First-principles data

C₄H₈N₂O₂Se (space group P-1); DD-r2SCANH; calculated bandgap energy: 4.88 eV
Ca₄SbBr₅ (space group C2/m), +1.5% uniaxial strain along [010]; PET-OMat-S (machine-learned potential); E(ε) − E(0): 0.916 meV atom⁻¹; σ_uniaxial (tensile > 0): 0.559 GPa
Ta2NbSbO10 (space group Pm); rev-vdW-DF2 (remark: doubtful); hole effective mass mh* harmonically averaged over directions: 4.253 mₑ
K₂Cu₂CrTe₄ (space group C2/m); PET-OMat-S (machine-learned potential); lowest optical-branch frequency at the BZ center (negative for an imaginary mode): 37.90 cm^-1